DFT results

At the GGA-PBE level, the (100) surface of MnP-type PdGe [Pnma] (5.9 Å film) shows an electron work function of 4.61 eV.
According to GGA-PBE, a neutral Sb vacancy (next to 2 Al and 2 Ga) in Ga2Al2PSb3 [P-4m2] (32-atom cell, from the pure elements) (remark: doubtful: it includes the strain energy of another functional's geometry) has a defect formation enthalpy ΔH_f of 2.71 eV.
According to LDA, the (11-20) Mg1 O3 Si1 surface [R3c] (slab thickness = 9.8 Å) has a CBM depth below vacuum of 3.58 eV.
According to rev-vdW-DF2, a 2D sheet of Br1 Ga1 S1 [Pmmn] (number of layers: 2) has an average nearest-neighbor distance ⟨d_NN⟩ of 2.463 angstrom, a thickness t measured between outermost atomic centres of 13.33 angstrom and an average interlayer distance d of 7.739 angstrom.
At the GGA-PBE level, ordered Sn0.5Si2Ge0.5C2 [Cm] shows a mean separation ⟨d⟩ between germanium and its 4 closest neighbors of 2.327 angstrom and a mean separation ⟨d⟩ between carbon and its 4 closest neighbors of 2.001 angstrom.
According to rev-vdW-DF2, a 2D sheet of ordered W0.5Mo0.5O3 [Pmc2_1] (1 monolayer) (remark: doubtful) has an ionization energy of 9.00 eV.
According to GGA-PBE, the (001) orthorhombic NiGe surface [Pnma] (slab thickness = 5.8 Å) has a surface formation energy of 1.27 J/m².
According to r2SCAN+rVV10, the (001) eta-AuSn4 surface [Ccce] (slab thickness = 6.6 Å) has an electron work function of 4.21 eV.